DFT results

amorphous InGaZnO4 of low density (5.53 g/cm³), Zn atom (neighbours O at 1.93, 1.95 and 1.98 Å; H at 1.70 Å; nearest metal Ga at 3.07 Å; 1.7 Å from the defect) at an O vacancy holding two H (charge 0; as two H on metals; the missing O was bonded to 2 In and 1 Zn; nearest metals In at 2.0 Å, Zn at 2.1 Å, In at 2.1 Å, Zn at 3.6 Å and Zn at 3.6 Å) / HSE06 ΔSCF on r2SCAN geometries (remark: not checked against measurements; a learned potential made the glass) / Zn 2p XPS binding energy shift vs. the mean over Zn atoms in the defect-free film: 0.10 eV